formula  case  functional  remark  result
reaction Mo(CH2CHCH2)Cp(CO)2* → Mo(cyclo[CCHCHCHCH])(CH2CHCH2)(CO)2* + H* on Mo(110) precovered with 1.7 (Cp) per nm²  1.75 nm² cell  harmonic transition-state theory on rev-vdW-DF2  this method missed its lab check on clean surfaces' barriers; may be too fast, as any rise to the separated fragments isn't counted  log10 of the unblocked reaction probability per gas-surface encounter at 300 °C (no blocking by the layer) 0.0
N2H4* dissociation to 2 NH2* on the Rh(111) surface covered with 7.9 NH per nm²  1.01 nm² cell  harmonic transition-state theory on RPBE//rev-vdW-DF2  the barrier may be too high, as the path starts above the reactants' lowest state; the layer rearranges into a higher form than its reference, and a lower one may exist; any barrier to entering the layer is left out  log10 of the unblocked reaction probability per gas-surface encounter at 300 °C (no blocking by the layer) -18.0
the reaction SiH3CH3* → SiH2CH3* + H* on Si-terminated tetragonal MoSi2(112) precovered with 14.5 F per nm²  1.24 nm² cell  harmonic transition-state theory on optB88-vdW//rev-vdW-DF2  the same calculation in rev-vdW-DF2 missed its lab check on clean surfaces' barriers; the layer has a lower arrangement that the search missed; the surface itself rearranges; the layer rearranges into a higher form than its reference, and a lower one may exist; may include a further rebuilding of the surface  log10 of the unblocked reaction probability per gas-surface encounter at 300 °C (no blocking by the layer) -7.9
the reaction Si2H6* → 2 SiH3* on Si-terminated C54-TiSi2(111) precovered with 4.4 CH3CH(CH3)O per nm²  1.36 nm² cell  harmonic transition-state theory on rev-vdW-DF2  this method missed its lab check on clean surfaces' barriers; the layer has a lower arrangement that the search missed; the surface itself rearranges; counts from the reactant's rearranged layer; the top may be too high, as its layer is in a higher form than the reactant's; the search may have missed a lower arrangement of the layer; only an estimate, as no saddle converged  log10 of the unblocked reaction probability per gas-surface encounter at 300 °C (no blocking by the layer) -14.7
RuO2* → RuO* + O* on Ru(0001) precovered with 3.9 O/nm²  1.02 nm² cell  harmonic transition-state theory on optB88-vdW//rev-vdW-DF2  the same calculation in rev-vdW-DF2 missed its lab check on clean surfaces' barriers; the layer rearranges into a higher form than its reference, and a lower one may exist; any barrier to entering the layer is left out  log10 of the unblocked reaction probability per gas-surface encounter at 300 °C (no blocking by the layer) 0.0
reaction H2* → 2 H* on Al/Sc-terminated Al3Sc(111) precovered with 13.8 N per nm²  1.16 nm² cell  harmonic transition-state theory on RPBE//rev-vdW-DF2  the surface itself rearranges; counts from the reactant's rearranged layer; the layer is metastable  log10 of the unblocked reaction probability per gas-surface encounter at 300 °C (no blocking by the layer) -10.9
the reaction Ir(acac)3* → Ir(acac)2* + acac* on Ir(111) precovered with 1.2 acac per nm²  1.61 nm² cell, acac: acetylacetonate  harmonic transition-state theory on r2SCAN+rVV10//rev-vdW-DF2  the same calculation in rev-vdW-DF2 missed its lab check on clean surfaces' barriers; the barrier may be far too high, as the path may not begin at the reactant's lowest pose; any barrier to entering the layer is left out; DFT didn't follow the whole path; may be too fast, as any rise to the separated fragments isn't counted  log10 of the unblocked reaction probability per gas-surface encounter at 300 °C (no blocking by the layer) 0.0
dissociation of adsorbed Si3H8 into adsorbed SiH3SiHSiH3 and H on Ni/Si-terminated NiSi(010) (b < a < c setting)  -  harmonic transition-state theory on optB88-vdW//rev-vdW-DF2  the same calculation in rev-vdW-DF2 missed its lab check on barriers; further bonds break past the saddle  log10 γ at 300 °C, γ = reaction probability per gas-surface collision 0.0